DFT results

Crystal, Space group, Case, Theory, DOS within ~0.4 eV of EF [states/eV per atom]
HfPd6Al, Cmmm, P4/mmm order, GGA-PBEsol, 0.478